Calculated properties

Q: What does PBEsol give for a rutile-type TiO2–SiO2 superlattice with (101) interfaces (2 then 1 cation planes per repeat, cell relaxed to zero stress and then held fixed, P21/c symmetry, axes referred to ideal rutile, one domain, 0 K) (remark: the same calculation in r2SCAN+rVV10 missed its lab check; undoped rutile TiO2 comes out much too soft)?
A: The lowest principal static permittivity is 30.9, the middle principal static permittivity is 39.4 and the highest principal static permittivity is 47.9.